MgZnSn2O6 in R3, on the lattice of CdZnSn2O6 | DFT (PBEsol) | computed Eg: 1.66 eV
CoAuCu2Sn4 in P2/m, under biaxial strain of -2% in the (001) plane | DFT (PBEsol) | cell volume per atom: 18.4 Å3/atom
trigonal Te | PBE+D3 | lowest zone-center optical phonon frequency (negative if imaginary): 79.81 1/cm
K3HI2 in P4/mmm | PET-OMat-S+D3(BJ) (machine-learned potential) | cell volume per atom: 41.5 Å3/atom
VHfSi2 in P2_1/m | DFT (PBEsol) | cell volume per atom: 14.9 Å3/atom
cubic antiperovskite Ca3NP | DFT (PBE) | computed Eg: 0.81 eV
W2MoSi6 in C222, under biaxial strain of +2% in the (001) plane | DFT (PBEsol) (remark: without LO-TO splitting) | highest-frequency Γ mode without LO–TO splitting: 423 1/cm
HfRu2TiO8 in P4mm | SevenNet-l3i5 (machine-learned potential) | formation enthalpy: -1.90 eV/atom
TiMoN2 in P-6m2 | PET-OMAD-S (machine-learned potential) (remark: without LO-TO splitting) | highest-frequency Γ mode without LO–TO splitting: 605 1/cm
BO2N, nanosheet, in-plane uniaxial ε = -0.5%, ⊥ shortest lattice translation | PBE0@PBE | computed Eg: 3.17 eV
YRh3C in Pm-3m, +1.5% uniaxial deformation along [111] | PET-OMAD-S (machine-learned potential) | cell volume per atom: 14.0 Å3/atom
Cs2Ge2Br3I3 in Cm | DFT (PBEsol) | lattice constant a: 8.133 Å | cell parameter along the b axis: 8.079 Å | c: 11.41 Å | mass density: 4.569 g/cm^3 | avg. NN distance rNN: 2.926 Å | conventional unit cell angle β: 90.60 degrees
BaMnAsBi in I-4m2, at the lattice parameters of BaMnSbBi | PBE+U | max. atomic spin moment ms: 4.417 Bohr magnetons
rutile TiO2 in P42/mnm, -1% biaxial strain in the (001) plane | DFT (PBEsol) | lattice constant a: 4.548 Å | c: 2.963 Å | mass density: 4.328 g/cm^3 | avg. NN distance rNN: 1.945 Å | minimum distance from O to its nearest neighbors: 1.945 Å | longest O–neighbour distance in the first coordination sphere: 1.956 Å; vs experimental value: unstrained TiO2 (rutile, P42/mnm): a = 4.594, c = 2.962 Å, density = 4.25 g/cm³ (synthetic)
GaAlSb2 in R3m, at 0.5 GPa | HSE06@PBE | computed Eg: 0.73 eV
InGaNSb in Pmm2 | MACE-MPA-0 (machine-learned potential) (remark: doubtful: it relaxed to a cell whose proportions differ from the given one's by over 8%) | polycrystalline shear modulus in the Voigt-Reuss-Hill approximation: 13.36 GPa | Hill Young's modulus EH: 37.20 GPa | Voigt-Reuss-Hill Poisson ratio ν_VRH: 0.392 | longitudinal wave velocity of the polycrystalline aggregate: 3.486 km/s | transverse elastic wave velocity in the polycrystal: 1.470 km/s | Debye temperature from elastic constants: 178.0 K